When MgSn5Te6 [C2/m] is calculated with r2SCAN with spin–orbit coupling, the r²SCAN bandgap including SOC is 0.19 eV.
When magnesium metaphosphate [C2/c, No. 15] is calculated with r2SCAN with spin–orbit coupling, the r²SCAN bandgap including SOC is 6.70 eV.